{"formula": "EtCOOH adsorbed on amorphous HfO2 with 6.7 OH per nm²", "case": "coverage 0.84 per nm², intact", "xc": "r2SCAN+rVV10", "remark": "not checked against measurements; one small patch, and a learned potential made the glass", "E_ads (negative for stable adsorption) [eV]": -1.50}
{"formula": "C2H4 adsorbate on non-crystalline SiO2 with an areal density of 4.1 OH groups per nm²", "case": "coverage 0.69 per nm², intact", "xc": "ωB97M-V//r2SCAN+rVV10", "remark": "the same calculation in r2SCAN+rVV10 missed its lab check; one small patch, and a learned potential made the glass; the surface is metastable, as it has a lower form; at best metastable, as a reacted form is lower in r2SCAN+rVV10", "E_ads (negative for stable adsorption) [eV]": -0.41}
{"formula": "Hf(NEtMe)4 adsorbed on bare Ir(111)", "case": "coverage 0.63 per nm², intact", "xc": "rev-vdW-DF2", "remark": "the same calculation in r2SCAN+rVV10 missed its lab check", "E_ads (negative for stable adsorption) [eV]": -3.05}
{"formula": "Co(CO)3(NO) adsorbed on the Si-terminated CoSi2(111) surface precovered with 16.1 Si atoms/nm²", "case": "1.12 nm² cell", "xc": "optB88-vdW//rev-vdW-DF2", "remark": "the same calculation in rev-vdW-DF2 missed its lab check on clean surfaces", "adsorption energy (negative values indicate binding) [eV]": -0.92}
{"formula": "AlCl3 on amorphous Al2O3 with fluorine at 7.2 per nm²", "case": "coverage 0.90 per nm², intact", "xc": "rev-vdW-DF2//r2SCAN+rVV10", "remark": "not checked against measurements; one small patch, and a learned potential made the glass; counts from the monomer, though the vapour can be largely dimers; the surface is metastable, as it has a lower form; a bond of the surface opens", "E_ads (negative for stable adsorption) [eV]": -1.74}
{"formula": "HfF4/Si(100)-(2×1) with OH and H on opposite ends of each dimer and every OH on the same side of the row", "case": "coverage 0.85 per nm², intact", "xc": "rev-vdW-DF2//r2SCAN+rVV10", "remark": "not checked against measurements", "E_ads (negative for stable adsorption) [eV]": -1.28}
{"formula": "SbBr3 adsorbed on bare Cu(111)", "case": "coverage 1.14 per nm², intact", "xc": "vdW-DF2", "remark": "the same calculation in r2SCAN+rVV10 missed its lab check; at best metastable, as a reacted form is lower in r2SCAN+rVV10", "E_ads (negative for stable adsorption) [eV]": -0.54}
{"formula": "Rh(acac)(cod) adsorbed on Rh(111) precovered with 0.6 acac per nm²", "case": "1.57 nm² cell, acac: acetylacetonate, cod: 1,5-cyclooctadiene", "xc": "r2SCAN+rVV10//rev-vdW-DF2", "remark": "the same calculation in rev-vdW-DF2 missed its lab check on clean surfaces; the slab's lower magnetic state isn't used", "adsorption energy (negative values indicate binding) [eV]": -3.34, "weakening of adsorption relative to the clean surface (positive if weaker) [eV]": 0.03}
{"formula": "BH2N(C(CH3)(NCH3))(CH3) adsorbed on the Ni(111) surface", "xc": "RPBE//rev-vdW-DF2", "remark": "the same calculation in rev-vdW-DF2 missed its lab check", "adsorption energy (negative values indicate binding) [eV]": -0.52, "formation energy ΔEf with respect to gaseous BH3, NH3, CH4 and H2 [eV]": 3.53}
{"formula": "SiH4 on a-Si3N4 with 4.3 F and 4.3 NH per nm²", "case": "coverage 0.86 per nm², intact", "xc": "RPBE-D3//r2SCAN+rVV10", "remark": "not checked against measurements; one small patch, and a learned potential made the glass; the surface is metastable, as it has a lower form", "E_ads (negative for stable adsorption) [eV]": -0.30}
{"formula": "HCl(ads) on the mixed Ni–Si termination of NiSi(010) (unit cell edges b < a < c)", "xc": "optB88-vdW//rev-vdW-DF2", "remark": "the same calculation in rev-vdW-DF2 missed its lab check", "adsorption energy (negative values indicate binding) [eV]": -0.26}
{"formula": "dicobalt hexacarbonyl tert-butylacetylene adsorbed on bare Mo(110)", "case": "coverage 0.65 per nm², intact", "xc": "vdW-DF2", "remark": "the same calculation in r2SCAN+rVV10 missed its lab check; partly dissociated, with a bond stretched by over 18%", "E_ads (negative for stable adsorption) [eV]": -4.39}
{"formula": "NH2 adsorbed on the clean Ru(0001) surface", "case": "coverage 0.99 per nm², intact", "xc": "RPBE", "remark": "the same calculation in r2SCAN+rVV10 missed its lab check", "E_ads (negative for stable adsorption) [eV]": -2.69}
{"formula": "octafluorocyclobutane adsorbed on 4H-SiC(0001), with one OH on each top Si atom", "case": "coverage 1.02 per nm², intact", "xc": "ωB97M-V//r2SCAN+rVV10", "remark": "not checked against measurements; an idealized termination", "E_ads (negative for stable adsorption) [eV]": -0.38}
{"formula": "EtOH adsorbed on hydroxylated β-Ga2O3(010), with 5.8 terminal OH and 5.8 bridging OH per nm²", "case": "coverage 0.73 per nm², intact", "xc": "r2SCAN+rVV10", "remark": "not checked against measurements", "E_ads (negative for stable adsorption) [eV]": -1.12}
{"formula": "GaMe3 adsorbed on hydroxylated wurtzite ZnO(0001), with 5.6 bridging OH per nm²", "case": "coverage 0.92 per nm², intact", "xc": "r2SCAN+rVV10", "remark": "not checked against measurements; the slab has an unscreened polarization field; at best metastable, as a reacted form is lower in r2SCAN+rVV10; a bond of the surface opens", "E_ads (negative for stable adsorption) [eV]": -1.72}
{"formula": "AlMe2Cl adsorbed on bare TiN(100)", "case": "coverage 0.86 per nm², intact", "xc": "vdW-DF2", "remark": "the same calculation in r2SCAN+rVV10 missed its lab check; counts from the monomer, though the vapour can be largely dimers", "E_ads (negative for stable adsorption) [eV]": -1.63}
{"formula": "NH3 on θ = 0.5 ML O (threefold hollows, 2×1) on W(110)", "case": "coverage 0.88 per nm², intact", "xc": "r2SCAN+rVV10", "remark": "not checked against measurements", "E_ads (negative for stable adsorption) [eV]": -1.20}
{"formula": "Pt(MeCp)Me3 adsorbed on bare cubic TaN(100), distorted", "case": "coverage 0.65 per nm², intact", "xc": "vdW-DF2", "remark": "the same calculation in r2SCAN+rVV10 missed its lab check; partly dissociated, with a bond stretched by over 18%; the thin slab distorts; the surface is metastable, as it has a lower form", "E_ads (negative for stable adsorption) [eV]": -2.22}
{"formula": "H2O adsorbed on fluorinated MgO(111), with 13.1 bridging F per nm²", "case": "coverage 1.09 per nm², intact", "xc": "ωB97M-V//r2SCAN+rVV10", "remark": "not checked against measurements", "E_ads (negative for stable adsorption) [eV]": -0.12}
{"formula": "octafluorocyclobutane adsorbed on hydroxylated monoclinic ZrO2(-111), with 4.5 bridging OH per nm²", "case": "coverage 0.75 per nm², intact", "xc": "rev-vdW-DF2//r2SCAN+rVV10", "remark": "not checked against measurements", "E_ads (negative for stable adsorption) [eV]": -0.42}
{"formula": "HCl on Si-terminated TiSi(210) (b < c < a setting)", "xc": "optB88-vdW//rev-vdW-DF2", "remark": "the same calculation in rev-vdW-DF2 missed its lab check", "adsorption energy (negative values indicate binding) [eV]": -0.49}
{"formula": "MoO2Cl2 on the Si-terminated tetragonal MoSi2(112) surface at an initial H coverage of 7.3 atoms/nm²", "case": "1.24 nm² cell", "xc": "RPBE//rev-vdW-DF2", "remark": "the same calculation in rev-vdW-DF2 missed its lab check on clean surfaces; the surface itself rearranges; the layer rearranges into a higher form than its reference, and a lower one may exist; an adsorbed state may be short-lived; it may split as it lands", "adsorption energy (negative values indicate binding) [eV]": -0.81, "weakening of adsorption relative to the clean surface (positive if weaker) [eV]": 0.59}